First-principles data

With HSE06, we obtain for a substitutional ruthenium impurity at the hafnium site in CdI2-type HfS2 a d_min(Ru–S), q = 0 of 2.37 Å, a Ru dopant offset from the lattice site at q = 0 of 0.03 Å, a d_min(Ru–S), q = -1 of 2.44 Å, a Ru dopant offset from the lattice site at q = -1 of 0.01 Å, a d_min(Ru–S), q = -2 of 2.45 Å and a Ru dopant offset from the lattice site at q = -2 of 0.16 Å.
With HSE06, we obtain for the ruthenium interstitial in tungstenite (WS2) [P63/mmc] a d_min(Ru–S), q = +2 of 2.39 Å, a d_min(Ru–S), q = +1 of 2.25 Å, a d_min(Ru–S), q = 0 of 2.21 Å, a d_min(Ru–S), q = -1 of 2.18 Å and a d_min(Ru–S), q = -2 of 2.17 Å.
Calculations on the ruthenium interstitial in wurtzite CdS with DD-RSH-CAM yield a d_min(Ru–S), q = +3 of 2.48 Å, a d_min(Ru–S), q = +2 of 2.56 Å, a d_min(Ru–S), q = +1 of 2.72 Å and a d_min(Ru–S), q = 0 of 2.44 Å.